DFT results

Q: What does r2SCAN give for a (10-1)-oriented Ni1 Pt3 Si4 surface (P2_1/m, no. 11) (terminated by PtSi over Pt)?
A: The perpendicular relaxation of the outermost silicon atoms away from the slab's central plane is 0.00 Å and the perpendicular relaxation of the outermost platinum atoms away from the slab's central plane is -0.19 Å.